Formula	Space group	System	Method	Remark	Result
ZnGa2Se2S2	Pm	-	rev-vdW-DF2	-	density 4.622 g/cm³; mean distance to the nearest neighbour 2.375 Å; lattice constant a 6.563 Å; lattice constant b 3.788 Å; lattice constant c 12.54 Å; β of the conventional cell 100.2 °
ScBi2O4I	#123	-	PBEsol	-	volume 17.1 Å³ per atom
Y5RhAu4	P4/mmm	(110) surface, 5.0 Å film	HSE06	-	work function 3.27 eV
ZrMoWO8	#8	-	PBEsol	doubtful	hole mass (harmonic mean over directions) 1.967 m_e
(1 0 1)-oriented CoGe2 surface	#140	5.6 Å slab	HSE06	-	work function 4.67 eV
A15 Nb3Pt	#223	Ru replacing Nb (Ru_Nb), 1 of 24 replaced	HSE06	-	substitution energy -0.12 eV
(0 1 0)-oriented GeSiCSn surface	#25	5.6 Å slab	r2SCAN	-	density of states within about 0.2 eV of the Fermi level 0.440 states/eV per atom
InGa7P6Sb2	Pm	Ge substituting for Sb (next to 3 Ga and 1 In), 1 in 4	HSE06	doubtful: it includes the strain energy of another functional's geometry	substitution energy 0.70 eV